Computed values

transition-state theory on ωB97M-V//r2SCAN+rVV10 predicts that the reaction O-[C2H6ClSi]* + HfCl4 → O-HfCl3* + [C2H6ClSi]Cl at a full inhibitor layer of dichlorodimethylsilane (bound by SiMe2Cl2 + H* → SiC2H6Cl* + HCl; 2.8 per nm²) on amorphous SiO2 with 4.1 OH per nm² (1.45 nm² cell, gas at 10 Pa) (remark: not checked against measurements; one patch of a glass that a learned potential made; the slab has a lower form; with estimated vibrations) has a log10 of the site-normalized net reaction rate in s⁻¹ at 150 °C, with competing channels neglected of -15.6, a log10 of the site-normalized net reaction rate in s⁻¹ at 250 °C, with competing channels neglected of -12.8 and a log10 of the site-normalized net reaction rate in s⁻¹ at 350 °C, with competing channels neglected of -10.9.
optB88-vdW//r2SCAN+rVV10 predicts that the reaction AlMe3 → C3H8Al* + H* (by C-H scission; AlMe3 = trimethylaluminium) at a full inhibitor layer of (dimethylamino)trimethylsilane (bound by SiMe3(NMe2) → SiC5H14N* + ½ H2; 2.0 per nm²) on bare W(110) surface (in-plane cell area 1.48 nm²) (remark: not checked against measurements; other bonds change too; the top may be a constrained point on the way into the layer) has an ETS relative to the separated reactants of -0.34 eV and a ΔETS, inhibited minus uninhibited surface, each at its best site of 0.87 eV.
rev-vdW-DF2 gives the surface step AlH2(N(CH3)3)* → AlH2* + N(CH3)3* on the Al/Sc-terminated Al3Sc(111) surface (remark: this method missed its lab check) an activation energy (Ea) relative to the adsorbed reactant state of 0.64 eV.
PBEsol on r2SCAN geometries predicts that interstitial Li in amorphous BN with sp²-hybridized bonding (total charge +1, EF halfway between the band edges, sample mean over cells with the metal at each cell's lowest-energy site) (remark: not checked against measurements; the glass is a bond-switching model; the glass settled further in some cells) has a solution energy relative to bulk Li of -1.70 eV and a formation energy with μ_Li set to the energy of an isolated Li atom of -3.38 eV.
harmonic transition-state theory on r2SCAN+rVV10//rev-vdW-DF2 predicts that CH3NCH2(ads) → CH2NCH2(ads) + H(ads) on Si-terminated tetragonal MoSi2(112) (remark: the same calculation in rev-vdW-DF2 missed its lab check on barriers) has a log10 of the forward rate constant in s⁻¹ at 200 °C of 5.8, a log10 of the forward rate constant in s⁻¹ at 300 °C of 7.0, a log10 of the forward rate constant in s⁻¹ at 400 °C of 7.9, a log10 kb (s⁻¹ per site, unit coverages) at 300 °C of 2.2 and a log10 of the reactive sticking coefficient at 300 °C of 0.0.
r²SCAN predicts that an O atom (neighbours Ga at 1.92 Å (which has 4 O), In at 2.16 Å (5 O), In at 2.26 Å (5 O), In at 2.49 Å (5 O); 2.73 Å from the defect) at an O vacancy holding one H (charge +1; as H on metal; the missing O was bonded to 2 In, 1 Ga and 1 Zn; nearest metals Ga at 2.0 Å, In at 2.0 Å, In at 2.5 Å, Zn at 2.8 Å and Zn at 3.5 Å) in amorphous InGaZnO4 of low density (4.75 g/cm³) (remark: not checked against measurements; a learned potential made the glass; without the cell's charged background, about 0.2 eV higher per unit of positive charge; with the core hole its sign may differ) has an O 1s XPS binding energy shift (initial-state approximation) referenced to the mean of all O sites in the defect-free film of 1.00 eV and an initial-state O 1s core-level shift (CLS) from the same atom's binding energy in the pristine structure of 0.68 eV.
r²SCAN gives Gd-substituted AlN in the layered hexagonal phase, kept flat, with Gd at 16.7% cation-site occupancy (film constrained in plane to the (0001) net of the wurtzite phase, equibiaxial strain +2%, alloy modeled by one Al40Gd8N48 SQS) (remark: not checked against measurements) a lattice parameter a of 3.297 Å and a c-axis length of 4.636 Å.
PBEsol predicts that MgO in the rock-salt structure with Be occupying 1 of the 16 Mg sites in the cell (coherent (111) epilayer on NbN substrate, SG Cm) (remark: not checked against measurements) has a lowest zone-centre optical mode frequency (32-atom cell, LO–TO splitting neglected) of 165 cm-1 and a Gamma-point frequency of the top optical branch (32-atom cell, nonanalytic term omitted) of 762 cm-1.
RPBE//rev-vdW-DF2 predicts that the reaction MoH2Cp2* → MoH2(cyclo[CCHCHCHCH])(Cp)* + H* on Mo(110) precovered with 6.8 O per nm² (1.75 nm² cell) has a transition-state level on the energy profile, with the gas-phase reactant as zero of -0.11 eV and a transition-state energy relative to that on the clean surface, both referenced to the gas phase of 1.22 eV.
RPBE gives Cl at the Σ9 (221)[1-10] symmetric tilt grain boundary in fcc Rh (one solute atom per 0.87 nm²) (remark: only its sign in r2SCAN was checked against measurements) a free-surface minus interface segregation energy per solute atom (Rice-Wang, negative = embrittling), with the most stable site on either fracture surface of -3.79 eV.
DD-PBE0 on HSE06 geometries gives a Pt_Si center in elemental silicon (charge +1, spin 1/2, about C3v symmetry, nucleus: Si with 4 Si at 2.35 to 2.36 Å, 3.8 Å from the atom with the most spin, mean of 3 alike) (remark: the isotropic part lacks core polarization) a ²⁹Si isotropic hyperfine coupling constant of -15.5 MHz and a silicon-29 dipolar hyperfine coupling constant (A∥ − A_iso)/2 of -3.99 MHz.
rev-vdW-DF2 gives CH3C(CH)C(CH2)CH3(a) → CH3C(C)C(CH2)CH3(a) + H(a) on the Ru(0001) facet (remark: not checked against measurements) a ΔE_rxn (species adsorbed separately) of -0.33 eV.
ωB97M-V//PBE0-D3(BJ) gives gaseous IrF3 a ground-state spin multiplicity of 3.
PBEsol at r2SCAN's lattice predicts that the C_O-Mg_Hf complex in monoclinic hafnium dioxide [#14] (q = 0, 3-coordinate O site, point group C1) has a C–O bond length at the defect of 1.321 Å.
ωB97M-V/SMD//B3LYP-D4 gives the first intermediate in the aqueous cleavage of the Sn-O bond of Sn(OH)3-OSn(OH)3 (a cluster model of SnO2) by F⁻ (4 further explicit waters, etchant at 1 mol/L, a path on which the metal first binds the new group; at this point: with the bond whole and a new group other than water on the metal) a WBI of the Sn–O bond to the leaving group of 0.23, an intrinsic atomic orbital (IAO) charge on the Sn center of 1.97 e, a partial charge on the leaving oxygen from intrinsic atomic orbital analysis of -0.70 e and a Sn-F WBO (newly formed bond) of 0.46.
r2SCAN+rVV10 predicts that the Cu(111)/Pca2_1-ZrO2(111)/Cu(111) junction in short circuit (6 cation planes thick, fcc Cu strained to fit the film, abrupt single-domain model, polarization counted from cubic fluorite, planes counted from the interface that the polarization points away from) (remark: not checked against measurements; the electrode is strained by up to 5.3%) has an average atoms-in-molecules (AIM) charge per cation in cation layer 1 of 2.63 e, an average atoms-in-molecules (AIM) charge per cation in cation layer 2 of 2.69 e, an average atoms-in-molecules (AIM) charge per cation in cation layer 3 of 2.69 e, an average atoms-in-molecules (AIM) charge per cation in cation layer 4 of 2.69 e, an average atoms-in-molecules (AIM) charge per cation in cation layer 5 of 2.69 e and an average atoms-in-molecules (AIM) charge per cation in cation layer 6 of 2.57 e.
transition-state theory on rev-vdW-DF2//r2SCAN+rVV10 gives MoCl5 adsorbed on a full inhibitor layer of acetylacetone (enol) (bound by Hacac + OH* → C5H7O2* + H2O; 3.6 per nm²), less one molecule per cell, on amorphous Al2O3 with 7.2 OH per nm² (1.11 nm² cell) (remark: not checked against measurements; a better pose may have been missed; one patch of a glass that a learned potential made; the adsorbed precursor has a lower state, perhaps behind a barrier; the slab has a lower form; with estimated vibrations) an Arrhenius activation energy Ea,des for desorption of the intact molecule, T = 400 °C of 0.48 eV, a log10 of the rate constant for non-dissociative desorption in s⁻¹ at 250 °C of 11.9 and a log10 of the rate constant for non-dissociative desorption in s⁻¹ at 400 °C of 13.0.
ωB97M-V without VV10//ωB97X-D3(BJ) predicts that gaseous SbClBr2 (name: dibromochloroantimony) has a μ_tot of 2.26 D.
RPBE//rev-vdW-DF2 gives CH3O(ads) → HCHO(ads) + H(ads) on C54-TiSi2(131) (Si/Ti termination, a < b < c) (remark: the surface itself rearranges; the barrier may be too low, as DFT didn't follow the whole path) an activation energy (Ea) relative to the adsorbed reactant state of 1.75 eV.
HSE06 ΔSCF on r2SCAN geometries gives a Ga atom (neighbours O at 1.89, 1.96, 1.98 and 2.08 Å; H at 1.63 Å; nearest metal Ga at 2.96 Å; 1.63 Å from the defect) at an O vacancy holding one H (charge -1; as H on metal; the missing O was bonded to 1 Ga and 3 Zn; nearest metals Zn at 1.5 Å, Zn at 1.6 Å, Zn at 1.8 Å, Zn at 2.0 Å and Zn at 3.3 Å) in amorphous Ga-Zn oxide (Ga:Zn = 1:2) (remark: not checked against measurements; a learned potential made the glass; metals trap two of the electrons, and in HSE06 such forms are almost never as stable as charge +1; without the cell's charged background, about 0.2 eV higher per unit of positive charge) a Ga 2p BE shift vs. mean Ga BE of the defect-free film of 0.02 eV.
r²SCAN predicts that the O_F-V_F complex in fluorite calcium difluoride (in the energetically most favorable arrangement on its migration route) (remark: not checked against measurements) has a defect relaxation volume for q = 0 of 1.2 Å³.
HSE06-D3(BJ)//r2SCAN+rVV10 gives the reaction N-H* + SiMe3(NEt2) → N-SiMe3* + HNEt2 (first ligand exchange) on (0001) surface of β-Si3N4 covered by 6.0 NH2 and 6.0 NH per nm² (in-plane supercell area 1.50 nm²) (remark: not checked against measurements; includes a rearrangement after desorption; the by-product is still bonded) an energy needed to release the adsorbed product into the gas phase of -1.54 eV.
r2SCAN ΔSCF predicts that a V_O center in zircon-type ZrSiO4 (charge +2, atom: Zr with 7 O at 2.01 to 2.29 Å, 2.3 Å from the defect) (remark: such values missed their lab check, which had only other elements) has a Zr 3d core-level shift relative to the perfect crystal of 0.74 eV, an initial-state Zr 3d binding-energy shift with respect to the pristine crystal of 0.76 eV and a core-hole screening component of the zirconium 3d XPS chemical shift vs. the defect-free crystal of -0.02 eV.
r2SCAN-D4//ωB97X-D3(BJ) predicts that the gas-phase dissociative ionization e⁻ + iPr-fmd → (CH3)2CHNCNCH(CH3)2⁺ + H + 2 e⁻ (parent molecule: the neutral radical of the N,N'-diisopropylformamidinato ligand) (remark: not checked against measurements) has a 0 K thermochemical threshold energy of 9.58 eV.